DFT results

| Compound | Case | Method | Remark | Result |
|---|---|---|---|---|
| the reaction SiH3CH3* → CH3* + SiH3* on Si-terminated MnP-type RhSi(011) (axes b < a < c) precovered with 10.1 F per nm² | 1.58 nm² cell | rev-vdW-DF2 | the layer has a lower arrangement that the search missed; the saddle has no imaginary mode on a rigid slab; the surface itself rearranges; counts from the reactant's rearranged layer; the top may be too high, as its layer is in a higher form than the reactant's; may include a further rebuilding of the surface | d(C–Si) at the transition state for the bond being cleaved 2.62 Å; net Bader charge of the adsorbate at the transition state -0.08 e; ZPVE correction to the forward barrier height -0.06 eV |
| SiClCH2CHCH2* → CH2CHCH2* + SiCl* on the Ni/Si-terminated NiSi(010) surface (b < a < c) | - | rev-vdW-DF2 | - | d(C–Si) at the transition state for the bond being cleaved 2.29 Å; transition-state imaginary-mode wavenumber with immobile slab atoms, sign dropped 150 cm^-1; net Bader charge of the adsorbate at the transition state -1.11 e; ZPVE correction to the forward barrier height -0.04 eV |